Computed values

| crystal | symmetry | system | functional | remark | result |
|---|---|---|---|---|---|
| In2Al2AsSb3 | Pmm2 | - | LDA (VWN) | doubtful: the gap is so narrow that the bands may be inverted | orientationally averaged effective hole mass (harmonic average) 0.050 mₑ |
| ordered AlP0.75As0.25 | Amm2 | under biaxial strain of -1% in the (001) plane | GGA-PBE | - | orientationally averaged effective hole mass (harmonic average) 0.305 mₑ; strain energy 1.722 meV/atom; mean in-plane normal stress in the tension-positive convention -1.259 GPa |
| CaSrHf2O6 | Amm2 | - | GGA-PBEsol | - | orientationally averaged effective hole mass (harmonic average) 1.265 mₑ |
| rock-salt magnesium selenide | - | - | GGA-PBEsol | - | orientationally averaged effective hole mass (harmonic average) 0.342 mₑ |
| SnGeS4 | P-3m1 | +1.12% shear strain between [11-20] and [0001] | mBJ | - | orientationally averaged effective hole mass (harmonic average) 0.986 mₑ |
| InGaAl2O6 | R3 | - | GGA-PBE | - | orientationally averaged effective hole mass (harmonic average) 1.855 mₑ |
| ordered SnS0.5Se1.5 | P3m1 | under biaxial strain of -0.75% in the (0001) plane | PBE+D3(BJ) | doubtful | orientationally averaged effective hole mass (harmonic average) 0.535 mₑ |
| Al3SbAs2 | P3m1 | - | GGA-PBEsol | - | orientationally averaged effective hole mass (harmonic average) 0.225 mₑ; polycrystalline shear modulus in the Voigt-Reuss-Hill approximation 34.79 GPa; Hill-averaged Young's modulus 88.40 GPa; elastic modulus C11 116.3 GPa; elastic modulus C12 40.10 GPa |